When the (110) surface plane of NiMgN [P4/mmm] (8.8 Å thick film) is calculated with HSE (remark: doubtful: it includes the strain energy of another functional's geometry), the surface energy σ is 0.79 J/m^2.
We ran HSEsol on the (100) surface of BaAuIn2Ge [I4mm] (9.3 Å film) (remark: doubtful: it includes the strain energy of another functional's geometry) and found that its surface energy σ is 0.79 J/m^2.
We ran MACE-MPA-0 (machine-learned potential) on the (100) surface plane of Cu4Pt2Co [Immm] (6.7 Å thick film) and found that its surface energy σ is 1.67 J/m^2.
When the (100) surface plane of BiCoLa3 [I4/mcm] (14.9 Å thick film) is calculated with WC (remark: doubtful: it includes the strain energy of another functional's geometry), the surface energy σ is 1.00 J/m^2.
When the (11-20) surface plane of NiGeO3 [R-3] (4.9 Å thick film) is calculated with HSE, the surface energy σ is 1.46 J/m^2.
We ran GGA-PBEsol on the (11-20) surface plane of CeBaN2 [P63/mmc] (7.3 Å thick film) and found that its surface energy σ is 0.72 J/m^2.
We ran r²SCAN on the (001) surface of La9Ga4 [I4/m] (7.6 Å film) and found that its surface energy σ is 0.86 J/m^2.
When the (110) surface of Y2PdAg [P4/mmm] (9.9 Å film) is calculated with HISS (remark: doubtful: it includes the strain energy of another functional's geometry), the surface energy σ is 1.01 J/m^2.
When the (010) surface of In4PAs3 [Cm] (4.3 Å film) is calculated with SevenNet-0 (machine-learned potential), the surface energy σ is 0.38 J/m^2.
When the (11-20) surface plane of IrCdRbCl6 [P312] (9.8 Å thick film) is calculated with r²SCAN, the surface energy σ is 0.39 J/m^2.
We ran SevenNet-l3i5 (machine-learned potential) on the (110) surface plane of Al4AgNi3 [P4/mmm] (10.2 Å thick film) and found that its surface energy σ is 1.35 J/m^2.
When the (110) surface plane of Al4NiRh2Ru [P4mm] (4.2 Å thick film) is calculated with r²SCAN, the surface energy σ is 2.23 J/m^2.
We ran GGA-PBEsol on the (010) surface plane of SnCa2Se4 [Pbam] (11.7 Å thick film) and found that its surface energy σ is 0.62 J/m^2.
We ran r²SCAN+SOC on the (11-20) surface plane of RuNbZrC [P-6m2] (4.7 Å thick film) (remark: doubtful: it includes the strain energy of another functional's geometry) and found that its surface energy σ is 2.36 J/m^2.
We ran PET-OMat-S (machine-learned potential) on the (110) surface plane of Al2GeTe [I-42d] (10.5 Å thick film) and found that its surface energy σ is 0.55 J/m^2.
We ran MEAM (force field) on the (311) surface plane of L12 Cu3Pd (4.4 Å thick film) and found that its surface energy σ is 1.51 J/m^2.
We ran r²SCAN+rVV10 on the (101) surface of AgCuGa4 [P4/mmm] (10.2 Å film) (remark: doubtful: it includes the strain energy of another functional's geometry) and found that its surface energy σ is 1.03 J/m^2.
We ran PET-OMat-S (machine-learned potential) on the (001) surface plane of BiSn5Mg6 [Immm] (14.5 Å thick film) and found that its surface energy σ is 0.43 J/m^2.
When the (001) surface plane of Pb3SeTe2 [Immm] (20.1 Å thick film) is calculated with LAK, the surface energy σ is 0.31 J/m^2.
When the (001) surface plane of IrAsTe [P21/c] (9.3 Å thick film) is calculated with LAK (remark: doubtful: it includes the strain energy of another functional's geometry), the surface energy σ is 0.80 J/m^2.
When the (010) surface plane of Hg2CdSeTe2 [Cmc21] (3.9 Å thick film) is calculated with r²SCAN, the surface energy σ is 0.17 J/m^2.
When the (010) surface plane of Al4RhIr [C2/m] (3.6 Å thick film) is calculated with vdW-DF3-opt2 (remark: doubtful: it includes the strain energy of another functional's geometry), the surface energy σ is 1.93 J/m^2.
We ran PET-OMat-S (machine-learned potential) on the (11-20) surface plane of Pd4LaCaGe2 [P-6m2] (6.5 Å thick film) and found that its surface energy σ is 0.90 J/m^2.
We ran r²SCAN on the (110) surface plane of ordered Hf0.5Ti1.5Pd [P4mm] (6.6 Å thick film) and found that its surface energy σ is 2.08 J/m^2.